formula & space group & system & theory & ionization potential [eV] \\
\hline
orthorhombic Hg$_{2}$MgSSe$_{2}$(010) slab & Cmc2$_{1}$, No. 36 & 7.3 Å thick & PBEsol & 5.7 \\